Task: estimate the transition-state theory with Eckart tunneling on CCSD(T)//ωB97X-D3(BJ) result for the gas-phase protolysis SiHCl3 + N2H4 → SiHCl2NHNH2 + HCl (remark: the same calculation in ωB97M-V missed its lab check on rates).
Answer: log10(k∞/cm³ molecule⁻¹ s⁻¹) at 100 °C -20.6, log10(k∞/cm³ molecule⁻¹ s⁻¹) at 200 °C -19.3, log10(k∞/cm³ molecule⁻¹ s⁻¹) at 300 °C -18.4 and log10(k∞/cm³ molecule⁻¹ s⁻¹) at 400 °C -17.8

Task: estimate the transition-state theory with Eckart tunneling on r²SCAN-D4//ωB97X-D3(BJ) result for the gas-phase reaction Al(CH3CH(CH3)O)(CH3)2 + Si(OH)2(OSiH3)2 → Al(OSi(OH)(OSiH3)2)(CH3CH(CH3)O)(CH3) + CH4 (second reactant: a molecular model of a geminal silanol; surface modeled: silica) (remark: not checked against measurements; overstated, as the saddle lies below the reactants).
Answer: log10(k∞/cm³ molecule⁻¹ s⁻¹) at 100 °C -10.8, log10(k∞/cm³ molecule⁻¹ s⁻¹) at 200 °C -12.3, log10(k∞/cm³ molecule⁻¹ s⁻¹) at 300 °C -13.3 and log10(k∞/cm³ molecule⁻¹ s⁻¹) at 400 °C -14.0

Q: What does transition-state theory with Eckart tunneling on ωB97M-V//ωB97X-D3(BJ) give for the gas-phase ligand exchange MoOF4 + SiH(CH3)3 → MoH(O)F3 + SiF(CH3)3 (remark: not checked against measurements; part of the path wasn't followed, so the barrier may be higher)?
A: The log10(k∞/cm³ molecule⁻¹ s⁻¹) at 100 °C is -23.1, the log10(k∞/cm³ molecule⁻¹ s⁻¹) at 200 °C is -21.4, the log10(k∞/cm³ molecule⁻¹ s⁻¹) at 300 °C is -20.2 and the log10(k∞/cm³ molecule⁻¹ s⁻¹) at 400 °C is -19.4.

Q: What does transition-state theory with Eckart tunneling on ωB97M-V//ωB97X-D3(BJ) give for the gas-phase protolysis Ir(C2H4)2Cp + HCOOH → Ir(C2H4)2(HCOO) + CpH (remark: this method missed its lab check on rates)?
A: The log10(k∞/cm³ molecule⁻¹ s⁻¹) at 100 °C is -32.3, the log10(k∞/cm³ molecule⁻¹ s⁻¹) at 200 °C is -28.8, the log10(k∞/cm³ molecule⁻¹ s⁻¹) at 300 °C is -26.4 and the log10(k∞/cm³ molecule⁻¹ s⁻¹) at 400 °C is -24.7.

Task: estimate the transition-state theory with Eckart tunneling on ωB97M-V//ωB97X-D3(BJ) result for the gas-phase reaction HfI4 + Si(OH)(NH2)3 → Hf(OSi(NH2)3)I3 + HI (second reactant: a molecular model of a silanol on nitride; surface modeled: silicon nitride) (remark: not checked against measurements; another of the model's groups binds in the highest saddle, which may lie too low; overstated, as the saddle lies below the reactants).
Answer: log10(k∞/cm³ molecule⁻¹ s⁻¹) at 100 °C -9.7, log10(k∞/cm³ molecule⁻¹ s⁻¹) at 200 °C -10.7, log10(k∞/cm³ molecule⁻¹ s⁻¹) at 300 °C -11.6 and log10(k∞/cm³ molecule⁻¹ s⁻¹) at 400 °C -12.3

Task: estimate the transition-state theory with Eckart tunneling on r²SCAN-D4//ωB97X-D3(BJ) result for the gas-phase ligand-exchange reaction MoO2Br2 + AlH3 → MoH(O)2Br + AlH2Br (remark: not checked against measurements; in ωB97M-V at 300 °C it's limited by collisions, so only an upper bound; overstated, as the saddle lies below the reactants).
Answer: log10(k∞/cm³ molecule⁻¹ s⁻¹) at 100 °C -9.4, log10(k∞/cm³ molecule⁻¹ s⁻¹) at 200 °C -9.3, log10(k∞/cm³ molecule⁻¹ s⁻¹) at 300 °C -9.3 and log10(k∞/cm³ molecule⁻¹ s⁻¹) at 400 °C -9.4

Task: estimate the transition-state theory with Eckart tunneling on ωB97M-V//ωB97X-D3(BJ) result for the gas-phase protolysis MoH2Cp2 + HI → MoH2CpI + CpH (remark: this method missed its lab check on rates).
Answer: log10(k∞/cm³ molecule⁻¹ s⁻¹) at 100 °C -27.1, log10(k∞/cm³ molecule⁻¹ s⁻¹) at 200 °C -24.2, log10(k∞/cm³ molecule⁻¹ s⁻¹) at 300 °C -22.3 and log10(k∞/cm³ molecule⁻¹ s⁻¹) at 400 °C -21.0

Q: What does transition-state theory with Eckart tunneling on CCSD(T)//ωB97X-D3(BJ) give for the gas-phase ligand-exchange reaction AlCl3 + Si2H6 → AlHCl2 + SiH3SiH2Cl (remark: not checked against measurements)?
A: The log10(k∞/cm³ molecule⁻¹ s⁻¹) at 100 °C is -24.4, the log10(k∞/cm³ molecule⁻¹ s⁻¹) at 200 °C is -22.2, the log10(k∞/cm³ molecule⁻¹ s⁻¹) at 300 °C is -20.8 and the log10(k∞/cm³ molecule⁻¹ s⁻¹) at 400 °C is -19.8.